amorphous InGaZnO4 of low density (4.75 g/cm³), O atom (bonded to 2 In and 2 Zn; 2.70 Å from the defect) at an O vacancy holding one H (charge +1; as H on metal; the missing O was bonded to 1 In and 3 Zn; nearest metals Zn at 1.9 Å, In at 1.9 Å, Zn at 2.0 Å, Zn at 3.1 Å and Zn at 3.2 Å) by r2SCAN (remark: such values missed their lab check; a learned potential made the glass) -> electric quadrupole coupling constant C_Q of the O-17 nucleus -2.59 MHz, EFG asymmetry parameter η 0.86